With HSE06+BSE, we obtain for sodium hexafluorotantalate (NaTaF6) (P42/mcm, no. 132) (+6.75% [001]/[110] shear strain) a lowest direct exciton binding energy of 3.870 eV, a first bright exciton energy E_X of 5.825 eV and a refractive index at 589 nm including excitonic effects of 1.528.
With HSE06 hybrid DFT, we obtain for Au2Ga3Zn (Pn-3m, no. 224) a mean atomic volume of 18.8 Å3/atom.
Calculations on D022 tantalum trialuminide with DFT-LDA yield an average DOS within approximately ±0.2 eV of the Fermi level of 0.169 states/eV per atom and an average Fermi velocity of 3.219 10⁵ m/s.
Calculations on Ge3Mg2O6Zn (Pm, no. 6) with HSE06 hybrid DFT yield an optical absorption threshold at 10 per micron of 2.804 eV, a R(589 nm) of 16.01 %, a RI at 589 nm of 2.334, a k (589 nm) of 0.000, a RI at 193 nm of 2.336 and a k (193 nm) of 0.909.